First-principles data

r²SCAN run on Zr4AuGeC2 (space group P-6m2) finished: average Zr Bader charge = 1.71 e, average Au Bader charge = -1.33 e, average Ge Bader charge = -1.18 e, average C Bader charge = -2.17 e